When Sc₂Ni₂Ga in No. 71 is calculated with DFT (r2SCAN), the lowest ω_opt(Γ) (< 0 if imaginary) is 114.4 cm-1.

When MgSc₂Ag in No. 225 is calculated with PET-OMat-S (machine-learned potential), the lowest ω_opt(Γ) (< 0 if imaginary) is 92.33 cm-1.

We ran DFT (r2SCAN) on CdGa₂GeAs₄ in No. 121 and found that its lowest ω_opt(Γ) (< 0 if imaginary) is 62.20 cm-1.

We ran DFT-PBEsol on ordered Ta₅Mo₀.₅W₀.₅ in No. 12 ((001) plane strained biaxially by +0.75%) and found that its lowest ω_opt(Γ) (< 0 if imaginary) is 67.61 cm-1.

When CaNi₄SiP₂ in No. 123 is calculated with hybrid DFT (HSE06), the lowest ω_opt(Γ) (< 0 if imaginary) is 125.2 cm-1.

We ran DFT (r2SCAN) on Cs₂LiInCl₆ in No. 225 (P = 1 GPa) and found that its lowest ω_opt(Γ) (< 0 if imaginary) is 57.85 cm-1, its mean clamped-ion dielectric constant is 3.000, its n_avg (long-wavelength limit, mean over directions) is 1.732 and its optical anisotropy Δn (ne − no) is 0.000.

When AlB2-type YSi₂ (under uniaxial strain of -0.8% in the [0001] direction) is calculated with DFT (LDA), the lowest ω_opt(Γ) (< 0 if imaginary) is 137.1 cm-1.

When PdNiGe in No. 129 (under uniaxial strain of +0.5% in the [110] direction) is calculated with hybrid DFT (HSE06), the lowest ω_opt(Γ) (< 0 if imaginary) is 104.4 cm-1.